Calculated properties

formula & case & method & a_iso(¹⁴N) [MHz] & dipolar hyperfine coupling T of ¹⁴N (A∥ = A_iso + 2T) [MHz] & C_Q(¹⁴N) [MHz] & electric field gradient asymmetry parameter & net unpaired spin inside the atomic Voronoi polyhedron [electrons] & site-projected net spin of s character (PAW sphere) [electrons] \\
\hline
beta-Si3N4 & Y substituting for Si, charge 0, spin 1/2, about Cs symmetry, nucleus: N with 3 Si at 1.75 to 1.78 Å, 2.84 Å from the atom with the most spin, mean of 2 alike & HSE06 hybrid DFT & 7.42 & 5.35 & -1.29 & 0.06 & 0.094 & 0.004 \\